Calculated properties

Q: What does r2SCAN meta-GGA give for K2BaCeO4 in P2/m?
A: The electron effective mass for density of states calculations is 21 m_e, the Nc at room temperature is 2.3e+21 cm⁻³, the splitting between the lowest and second-lowest conduction bands is 0.01 eV, the hole mass is 3.4 m_e, the valence-band density-of-states effective mass is 6.2 m_e and the VB effective density of states at room temperature is 3.8e+20 cm⁻³.

Q: What does r2SCAN meta-GGA give for tetragonal AuPd₉Cr₂ in P4/mmm?
A: The volume scaling exponent of the magnetic moment is 0.63 and the B is 171 GPa.